Simulation summary

Mn3Co4Ga5 (space group P2/m) was studied in r2SCAN meta-GGA, where its volume equals 12.8 Å³ per atom.